DFT results

DFT-PBE run on PbAu2Sb2 [Cmcm] finished: calculated VBM–CBM gap = 0.00 eV
DFT-PBE run on Al7SrBaGe [P4mm], +3% biaxial strain in the (001) plane finished: density of states within about 0.2 eV of the Fermi energy = 0.350 states/eV per atom, elastic strain energy = 10.43 meV atom⁻¹, mean biaxial stress (tension positive) = 2.385 GPa